Simulation summary

MoO2Cl2 adsorbed on a full inhibitor layer of CF3COOH (bound by CF3COOH + NH2* → C2O2F3* + NH3; 3.4 per nm²), less one molecule per cell, on amorphous Si₃N₄ surface with 4.3 NH₂ nm⁻² and 4.3 NH nm⁻² (slab cell with a surface area of 1.16 nm²) was studied in rev-vdW-DF2//r2SCAN+rVV10 (remark: not checked against measurements; one patch of a glass that a learned potential made; the slab has a lower form), where its molecular ΔE_ads (negative for binding) equals -0.78 eV.

Within LAK on r2SCAN geometries, an O atom (bonded to 2 In and 2 Zn at 1.94 to 2.27 Å) in a-InGaZnO (In:Ga:Zn = 3:1:2) (defect-free, melt-quenched sample 5) (remark: such values missed their lab check; a learned potential made the glass) is found to have a ¹⁷O quadrupolar coupling constant C_Q of 0.77 MHz.

An O atom (bonded to 3 In and 1 Ga at 1.98 to 2.34 Å) in melt-quenched amorphous InGaZnO₄ (quench rate 3 K/ps) (defect-free, melt-quenched sample 5) was studied in r2SCAN meta-GGA (remark: such values missed their lab check; a learned potential made the glass), where its ¹⁷O quadrupolar coupling constant C_Q equals -2.76 MHz and its quadrupolar asymmetry parameter ηQ equals 0.57.

Within r2SCAN+rVV10, a free-standing (111) film of 8 cation layers cut from polar orthorhombic (Pca21) HfO2 (polar axis c, with 1 × (F⁻ added on the positive face and O replaced by F on the negative face) per 45 Å² cell) (remark: not checked against measurements) is found to have a separation of cation layers 7 and 8 (layer 1 at the face with positive polarization charge) of 2.927 angstrom.

Within RPBE ΔSCF on r2SCAN+rVV10 geometries, a Cl atom (bonded to Hf, and to 2 Mo of the surface) of intact adsorbed HfCl4 on uncovered (110) face of molybdenum (θ = 0.89 nm⁻²) (remark: not checked against measurements) is found to have a ΔBE(Cl 2p3/2) vs. Cl bonded to Hf in HfCl₄(g) (adsorbate-free surface work function Φ added) of -2.04 eV.

Within rev-vdW-DF2, the surface reaction CoF* ⟶ Co* + F* on the Co/Si-terminated CoSi(100) slab (remark: the saddle has no imaginary mode on a rigid slab) is found to have a stretched Co-F bond length in the TS geometry (bond breaking) of 2.62 angstrom, a net Bader charge of the adsorbate at the transition state of -0.99 e and a ZPE difference between transition state and initial state of -0.01 eV.

The reaction GeH2(g) + Cl* → GeH2Cl* (insertion in a surface bond) at a surface Si atom on Si(001) surface with a 2×1 surface unit cell and Cl termination (lateral cell area of 2.36 nm²) was studied in r2SCAN+rVV10 (remark: not checked against measurements), where its pre-reaction adsorption energy, negative when bound equals -0.47 eV and its E_rxn (product vs. separated reactants) equals -1.88 eV.

Within HSE06-D3(BJ)//r2SCAN+rVV10, the reaction Al* + 3 F* + 3 HNMe2(g) → Al vacancy + Al(NMe2)3(g) + 3 HF(g) at a top Al atom (originally bonded to 3 F and 3 O) on fluorinated α-Al2O3(0001), with 10.2 F per nm² (in a rebuilt form of the surface, 1.37 nm² cell) (remark: r2SCAN+rVV10 missed its lab check on which materials etch; the starting site has a lower form; the surface has many rebuilt forms, and lower ones may exist) is found to have an energy change of the overall reaction per etched atom of 7.52 eV.

Si dangling bond back-bonded to two Si and one O near the HfO₂/Si(001) interface (0.6 Å into the Si from interface 2, the lower (001) face of Si against HfO2, total charge 0, reaction: Si• + H2 → Si-H + H) was studied in RPBE + transition-state theory with a kT/h prefactor (remark: one path at one site in one model; the released atom ends up bonded, not free; the same calculation in HSE06 missed its lab check), where its order of magnitude, log10(k/s⁻¹), of the forward rate with zero-point vibrational energy correction at 125 °C equals 5.8, its order of magnitude, log10(k/s⁻¹), of the forward rate with zero-point vibrational energy correction at 400 °C equals 8.9, its log10 of the ZPE-corrected reverse rate constant in s⁻¹ at 125 °C equals 4.6 and its log10 of the ZPE-corrected reverse rate constant in s⁻¹ at 400 °C equals 8.2.

the unimolecular decomposition of ZrO₂(g) to ZrO(g) and O(g) was studied in r2SCAN-D4//ωB97X-D3(BJ) (remark: not checked against measurements; a ground state's spin is unsure), where its bond dissociation energy at 0 K equals 6.63 eV.

The reaction O-H* + SiMe2(C2H4CF3)(NMe2) → O-SiMe2(C2H4CF3)* + HNMe2 (SiMe2(C2H4CF3)(NMe2) = (dimethylamino)dimethyl(3,3,3-trifluoropropyl)silane) on methyl-terminated amorphous SiO₂ with residual OH (2.8 Si-CH₃ and 1.4 OH per nm²), a model of SiOCH (1.45 nm² supercell, gas pressure 10 Pa) was studied in transition-state theory on rev-vdW-DF2//r2SCAN+rVV10 (remark: this method missed its lab check on sticking probabilities; one patch of a glass that a learned potential made; the slab may have a lower form), where its log10 of the site-normalized net reaction rate in s⁻¹ at 150 °C, with competing channels neglected equals -0.4, its log10 of the site-normalized net reaction rate in s⁻¹ at 250 °C, with competing channels neglected equals -1.0, its log10 of the site-normalized net reaction rate in s⁻¹ at 350 °C, with competing channels neglected equals -1.4 and its log10 of the site-normalized net reaction rate in s⁻¹ at 450 °C, with competing channels neglected equals -1.7.

Within B2GP-PLYP-D3(BJ)//ωB97X-D3(BJ), the gas-phase dissociation AlH(NiPr2) → Al(NiPr2) + H (remark: not checked against measurements) is found to have a bond dissociation energy at 0 K of 1.72 eV.

Within scalar-relativistic r2SCAN, an isolated pair of neutral Na and Ge atoms (lowest electronic state found) is found to have a ΔE from the lowest to the next-lowest electronic configuration found at R = 1 Å of 0.09 eV, a ΔE from the lowest to the next-lowest electronic configuration found at R = 1.1 Å of 0.04 eV, a ΔE from the lowest to the next-lowest electronic configuration found at R = 1.2 Å of 0.01 eV, a ΔE from the lowest to the next-lowest electronic configuration found at R = 1.3 Å of 0.05 eV, a ΔE from the lowest to the next-lowest electronic configuration found at R = 1.4 Å of 0.15 eV and a ΔE from the lowest to the next-lowest electronic configuration found at R = 1.5 Å of 0.30 eV.

Within r2SCAN+rVV10, the band of the twist of CH2 bonded to C and three Ru (mixed with the wag of CH2 bonded to C and three Ru; one mode per cell) at the reacting site before the step Et* + H* → C2H6 (earlier: C2H6 dissociates at a bond to H) on uncovered (0001) face of ruthenium (A_cell = 1.0 nm²) (remark: such values missed their lab check in r2SCAN+rVV10) is found to have a harmonic wavenumber of 1365 cm⁻¹ and a harmonic frequency with H replaced by D of 1015 cm⁻¹.

A surface Al atom (bonded to 9 Al, and to P of the adsorbate; 0.2 Å above the adsorbate-free surface's top heavy atom) beside intact adsorbed PH3 on uncovered (111) face of aluminum (θ = 0.91 nm⁻²) was studied in r2SCAN on r2SCAN+rVV10 geometries, where its ground-state q_Bader(Al) equals 0.42 e and its Bader charge on core-ionised Al, counting the hole's positive charge equals -0.92 e.

Within binary-encounter-Bethe (BEB) theory on Hartree-Fock orbitals with an ωB97M-V threshold, gaseous W(CO)5 (name: pentacarbonyltungsten) (remark: not checked against measurements; its ionization threshold is unsure; Hartree-Fock's electronic state may differ from DFT's) is found to have an electron-impact ionization rate constant (Maxwellian EEDF, Te = 2 eV) of 1.1e-15 m³/s, an electron-impact ionization rate constant (Maxwellian EEDF, Te = 3 eV) of 5.9e-15 m³/s, an electron-impact ionization rate constant (Maxwellian EEDF, Te = 5 eV) of 2.8e-14 m³/s and an electron-impact ionization rate constant (Maxwellian EEDF, Te = 10 eV) of 1.2e-13 m³/s.

the gas-phase dissociation GaMeBr → GaBr + CH3 was studied in B2GP-PLYP-D3(BJ)//ωB97X-D3(BJ) (remark: not checked against measurements), where its bond dissociation energy at 0 K equals 0.84 eV.

the electron-induced heterolytic cleavage MoHCl₄ → MoHCl₃⁺ + Cl⁻ in the gas phase was studied in ωB97M-V//ωB97X-D3(BJ) (remark: not checked against measurements), where its 0 K thermochemical limit for the reaction equals 7.62 eV.

the gas-phase electron-impact dissociative ionization ZrF(OH) + e⁻ → F⁺ + Zr(OH) + 2e⁻ was studied in B2GP-PLYP-D3(BJ)//ωB97X-D3(BJ) (remark: not checked against measurements; a ground state's spin is unsure; spin-contaminated), where its 0 K thermochemical limit for the reaction equals 24.05 eV.

A carbon dopant on an oxygen site (C_O) in m-O₂Zr (charge -2, on the O site with 4 Zr at 2.15 to 2.27 Å, atom: C with 4 Zr at 2.12 to 2.17 Å and 3 O at 2.64 to 2.73 Å, part of the defect) was studied in PBEsol ΔSCF on r2SCAN geometries (remark: such values missed their lab check; less sure, as charge may have moved towards the hole), where its C 1s XPS chemical shift vs. interstitial C (q = +4) equals -11.09 eV.

gaseous VOCl3 (name: trichlorooxovanadium) was studied in ωB97X-D3(BJ), where its q_Hirshfeld(V) equals 0.45 e, its q_Hirshfeld(O) equals -0.21 e and its partial charge per Cl atom (Hirshfeld) equals -0.08 e.

Within r2SCAN+rVV10, a 4-atom Cu cluster on bare bixbyite In2O3(111) (lowest total energy among the structures sampled, no cluster-surface reaction) (remark: this method missed its lab check; rests on an intact structure that is metastable against reacting with the surface) is found to have a binding energy relative to separate adsorbed clusters of 2 and 2 atoms (positive if bound) of 1.18 eV.

ZrCl₄ on a (2×1)-O overlayer at threefold hollows on W(110), θ_O = 1/2 ML (molecular adsorption, coverage 0.88 nm⁻²) was studied in r2SCAN+rVV10 (remark: not checked against measurements; at best metastable, as a reacted form is lower in r2SCAN+rVV10), where its adsorbate binding energy Eb (more negative = stronger binding) equals -2.29 eV.

Within r2SCAN+rVV10, the reaction Sn (second layer) + Si (top layer) → Sn (top layer) + Si (second layer) (direct exchange between the top two layers; the two bonded atoms swap places directly, with no adatom or vacancy to help) on H-covered Si(001)-2×1, strained by −3.0% in its plane (lateral cell area of 2.22 nm²) (remark: not checked against measurements) is found to have a reaction energy ΔE of -0.08 eV.

Heusler Ga₂IrLi (cell and coordinates from the r²SCAN meta-GGA) was studied in r2SCAN meta-GGA, where its Fermi velocity averaged over the Fermi surface equals 9.59 ×10⁵ m/s.

Within HSE06-D3//r2SCAN+rVV10, HCl on the GaN(101̄0) surface, terminated by F on the outermost Ga and H on the outermost N, one per atom (coverage 1.01 per nm², reacted: split into Cl (on Ga) and HF (with F from the surface, unbound), 1 Cl-H bond opened) (remark: not checked against measurements; other products may be lower) is found to have an energy of reactive adsorption from the gas phase, negative for exothermic adsorption of -0.96 eV.

Within ωB97M-V//ωB97X-D3(BJ), the gas-phase dissociation Ge(dmamp)⁻ (rearranged) → Ge⁻ + dmamp (dmamp: 1-dimethylamino-2-methyl-2-propoxo) (remark: not checked against measurements) is found to have a dissociation energy (T = 0 K) of 3.21 eV.

ring cleavage of surface-bound cyclo[CCH(O)CH₂CH₂CCHCHCH] to give the open-chain species CCHCHCHCCH₂CH₂CHO* on Rh(111) was studied in rev-vdW-DF2 (remark: this method missed its lab check), where its ETS − EIS, with the adsorbed reactant as initial state equals 0.78 eV.

Within r2SCAN meta-GGA, magnesium on an aluminum site at an antiphase domain boundary lying on (110) in cubic AlRu (Pm3̄m) (R = 1/2[11̄1], after in-plane sliding away from the ideal structure) (remark: not checked against measurements) is found to have a ΔE_seg (site adjacent to the fault plane, nearest position, negative = segregation favored) of -0.489 eV.

Within non-spin-polarized r2SCAN+rVV10//rev-vdW-DF2 in VASP, the reaction CH3CHNCH3* → CH3CNCH3* + H* on MnP-type RhSi(011) (remark: the same calculation in rev-vdW-DF2 missed its lab check; these minima needn't be the lowest) is found to have an activation barrier of the forward step, referenced to the local minimum just before the saddle point of 0.331 eV and a reverse activation barrier from the local minimum immediately after the transition state of 0.926 eV.

Within r2SCAN+rVV10, the reaction SnCl3* + F* → Sn vacancy + SnFCl3(g) at a top Sn atom (originally bonded to 5 O and 1 F) on fluorinated rutile SnO2(110), with 9.3 F per nm² (1.29 nm² cell) (remark: not checked against measurements; a state may be metastable; sensitive to the slab's thickness) is found to have an energy cost of releasing the etch product from the surface into the gas phase of 2.58 eV.

Within DFT-LDA, wurtzite AlN containing 8.33 at.% gadolinium relative to total cations (single-domain (0001) epitaxial film, +2% biaxial strain, alloy modeled by one Al₄₄Gd₄N₄₈ SQS) (remark: the same calculation in r2SCAN+rVV10 missed its lab check) is found to have a piezoelectric charge constant d33,f of a clamped film, perpendicular to the film plane of 8.17 pm/V.